DFT results

crystal  symmetry  case  theory  result
PtReSe2Te2  Pm  -  vdW-DF-cx  electronic DOS in a window of about ±0.2 eV centered on the Fermi energy 0.555 states/eV per atom
HfVSe4  Cmmm  -  DFT-LDA  electronic DOS in a window of about ±0.2 eV centered on the Fermi energy 0.672 states/eV per atom; spin polarization P close to the Fermi level 81.42 %; maximum local spin moment 1.145 μB
Ti3CN2  Immm  -  GGA-PBE  electronic DOS in a window of about ±0.2 eV centered on the Fermi energy 0.355 states/eV per atom
Fe2PtNi  Cmmm  -1% axial strain in the [001] direction  GGA-PBEsol  electronic DOS in a window of about ±0.2 eV centered on the Fermi energy 0.635 states/eV per atom; average Fermi velocity 4.343 10⁵ m/s; spin polarization P close to the Fermi level -48.16 %; maximum local spin moment 2.800 μB